| Crystal | Space group | Theory | Result |
|---|---|---|---|
| GaCu7 | Fm-3m | DFT-r2SCAN | absorption of a small sphere in water (400 to 700 nm) 24 μm²/μm³; absorption of a small sphere in water (700 to 1350 nm) 1.4 μm²/μm³ |
| Ni2Ag2AsO6 | C2/m | r2SCAN+U | net moment 0.27 μB/atom |
| CeMgZn2 | Fm-3m | DFT-r2SCAN | interband ε2 (0.5 eV) 24; interband ε2 (0.75 eV) 19; interband ε2 (1 eV) 29; interband ε2 (1.25 eV) 41; interband ε2 (1.5 eV) 39; interband ε2 (2 eV) 15 |
| EuGe2 | Cmmm | DFT-r2SCAN | states at the Fermi level 0.45 per eV per atom |
| Au3Pd2Mn3 | P-62m | DFT-r2SCAN | nearest neighbours (Mn–Pd) 2.65 Å; nearest neighbours (Pd–Au) 2.83 Å |
| Cu9Mn3Dy2P7 | P-6 | DFT-r2SCAN | permittivity at 633 nm (ε1) 9.8; permittivity at 633 nm (ε2) 23 |
| Au2Ag6Sb | Immm | DFT-r2SCAN | absorption of a small sphere in water (400 to 700 nm) 20 μm²/μm³; absorption of a small sphere in water (700 to 1350 nm) 2.8 μm²/μm³ |
| Sc3SBr7 | P3m1 | r2SCAN+rVV10 | hole mass (in the ab plane) 3.4 m_e; hole mass (along c) 0.81 m_e |